## trigonal Rb3Gd(PO4)2 (P-3m1)
r²SCAN shifted to the HSE06 gap results
refractive index at long wavelengths: 1.60
electronic permittivity: 2.56
refractive index at 589 nm: 1.61
birefringence at long wavelengths: 0.008
birefringence at 589 nm: 0.008
Abbe number: 76

## tetragonal AgCuHgSiSe4 (I-4)
r²SCAN shifted to the HSE06 gap results
refractive index at long wavelengths: 3.03
electronic permittivity: 9.20
refractive index at 589 nm: 3.21
birefringence at long wavelengths: 0.111
birefringence at 589 nm: 0.088
onset of direct absorption at 1 per μm: 0.87 eV